Computed values

Formula & Space group & System & Method & Remark & Result \\
\hline
gas-phase reaction RuOF3 → RuOF2 + F & - & - & a collision-limit estimate on ωB97M(2)//PBE0-D3(BJ) with Lindemann falloff & not checked against measurements; a ground state's spin is unsure & log₁₀ k$_{ub}$ (s⁻¹), upper bound at T = 300 °C and p(N$_{2}$) = 100 Pa -10.9 \\
antiparallel-stacked heterobilayer of SnS$_{2}$ atop GaS with the stacking sequence AbbA BaC & - & stacking listed bottom to top, anions in uppercase, layers strained to a common in-plane lattice constant & rev-vdW-DF2 & not checked against measurements; sensitive to the choice of valence shells & distance from the top atomic plane of the lower layer to the bottom atomic plane of the upper layer 3.072 Å \\
LuRh$_{3}$B$_{2}$ & P6/mmm, no. 191 & - & PBEsol & - & a 5.3241 Å; unit-cell parameter c 3.0968 Å \\
slab of Si(111) whose top-layer atoms are each capped with one H & - & etch step (*Si)Si(OH)3 → *Si(OH) + Si(OH)2(g) (Si(OH)2 leaving), cell area 1.15 nm² & HSE06-D3(BJ)//r2SCAN+rVV10 with a ωB97M-V cluster correction & r2SCAN+rVV10 missed its lab check on barriers; a lower path may exist; the products lie above the transition state; the saddle covers only part of the step & activation barrier 1.87 eV; overall reaction barrier, taken as the greatest climb from any state to a later one on the energy profile including desorption 2.06 eV \\
gas-phase dissociative ionization e⁻ + iPr-fmd → (CH3)2CHNCHNC(CH3)2 + H⁺ + 2 e⁻ & - & parent molecule: the neutral radical of the N,N'-diisopropylformamidinato ligand & r2SCAN-D4//ωB97X-D3(BJ) & not checked against measurements & 0 K thermochemical limit for the reaction 15.17 eV \\
amorphous SiO$_{2}$ surface with an OH density of 4.1 nm⁻² & - & (1-ethyl-1,4-cyclohexadiene)(ethylbenzene)ruthenium adsorbed on a full inhibitor layer of (dimethylamino)trimethylsilane (bound by SiMe3(NMe2) + H* → SiC3H9* + C2H7N; 2.8 per nm²), surface cell area 1.45 nm² & r2SCAN+rVV10 & not checked against measurements; crowded by its periodic images; one patch of a glass that a learned potential made; the slab has a lower form & molecular adsorption energy (negative if bound) -0.63 eV \\
OH-terminated amorphous InGaZnO$_{4}$ (6.9 OH nm⁻²) & - & surface In atom (bonded to 5 O, and to O of the adsorbate; 1.2 Å below the adsorbate-free surface's top heavy atom) beside the adsorbed product of the step O-ZrCl3* + H2O → O-ZrCl2(OH)* + HCl (earlier: ZrCl4 binds at O-H and loses Cl as HCl), adsorbed at an areal density of 0.86/nm² & r2SCAN ΔSCF on r2SCAN+rVV10 geometries & its lab check passed, but had no case like this; one small patch, and a learned potential made the glass; the surface is metastable, as it has a lower form; its calibration, in a metal, may not carry over; the product may have lower forms & In 3d5/2 XPS binding energy referred to the vacuum level of the surface before adsorption and calibrated to a single measured peak 449.17 eV \\
a single Cu adatom at an A step (with a square microfacet), with Bi in every second site of its edge, of Cu(111) & - & - & transition-state theory on RPBE with r2SCAN+rVV10's prefactor & the same calculation in r2SCAN+rVV10 missed its lab check on barriers; the adatom is metastable, as it's lower once it enters or rearranges the surface; the added element's arrangement is assumed & jump rate per path over the step edge to the lower terrace at 25 °C 4.9 s⁻¹; jump rate per path over the step edge to the lower terrace at 100 °C 1200 s⁻¹; jump rate per path over the step edge to the lower terrace at 250 °C 610000 s⁻¹; jump rate per path over the step edge to the lower terrace at 400 °C 2e+07 s⁻¹ \\
wurtzite AlN co-doped with Ca (8.33% of cation sites) and Zr (8.33% of cation sites) & - & (0001) film, equibiaxial strain -3%, one SQS realization (Al$_{40}$Ca$_{4}$Zr$_{4}$N$_{48}$), single polarization domain & r2SCAN & not checked against measurements & stiffness tensor element c$_{11}$ 363 GPa; stiffness tensor element c$_{12}$ 167 GPa; stiffness tensor element c$_{13}$ 122 GPa; stiffness tensor element c$_{33}$ 360 GPa; stiffness tensor element c$_{44}$ 82 GPa \\
gas-phase ligand exchange Al(CH3CH(CH3)O)(CH3)2 + Si2H6 → AlH(CH3)2 + CH3CH(CH3)OSiH2SiH3 & - & - & ωB97X-D3(BJ) & - & ΔS‡(298 K, 1 bar) relative to separated reactants on the singlet surface -193.7 J/(mol K); ΔE$_{ZPE}$ (singlet TS minus separated reactants) 8.3 kJ mol⁻¹ \\
gas-phase dissociative ionization e⁻ + InCl3(PMe3) → InCl3⁺ + PMe3 + 2 e⁻ & - & - & r2SCAN-D4//ωB97X-D3(BJ) & not checked against measurements & 0 K thermochemical limit for the reaction 12.32 eV \\
third transition state in the aqueous cleavage of the Si-N bond of SiF3-N(SiH3)2 (a cluster model of silicon nitride) by HO2⁻ (keeping its O-O bond) & - & 3 further explicit waters, etchant at 1 mol/L, associative path; at this point: 4 H transfers & ωB97M-V/SMD//B3LYP-D4 & - & Si-N WBO (bond to leaving group) 0.51; IAO atomic charge at the Si centre 1.89 e; intrinsic atomic orbital (IAO) charge of the departing nitrogen -1.29 e \\